First-principles data

| Formula | Case | Method | Remark | Result |
|---|---|---|---|---|
| amorphous form of InGaZnO4 | In atom (bonded to 5 O; 2.94 Å from the defect) at interstitial H (charge +1; as a hydroxyl; nearest metals Zn at 2.2 Å, Zn at 2.4 Å, Zn at 2.7 Å, In at 2.7 Å and In at 2.9 Å) | DFT-r2SCAN | such values missed their lab check, which had only other elements; a learned potential made the glass; the sign means little, as η is near 1 | ¹¹⁵In NMR quadrupolar coupling parameter C_Q 219 MHz; η_Q 0.92 |
| amorphous SiO2 with 4.1 OH per nm² | reaction O-[C3H9Si]* + SiH(NMe2)3 → O-SiH(NMe2)2* + [C3H9Si]NMe2 (SiH(NMe2)3 = tris(dimethylamino)silane) at a full inhibitor layer of (dimethylamino)trimethylsilane (bound by SiMe3(NMe2) + H* → SiC3H9* + C2H7N; 2.8 per nm²), less one molecule per cell,, 1.45 nm² cell, gas at 10 Pa | transition-state theory on optB88-vdW//r2SCAN+rVV10 | not checked against measurements; one patch of a glass that a learned potential made; the slab has a lower form; with estimated vibrations | log10 of the rate constant from the adsorbed state in s⁻¹ at 250 °C -13.0 |